ordered RbMg0.5Hg0.5F3 [No. 225] by LDA → enthalpy of formation -2.85 eV/atom
PPd5 [No. 67] by LAK (remark: doubtful: it includes the strain energy of another functional's geometry) → enthalpy of formation -0.07 eV/atom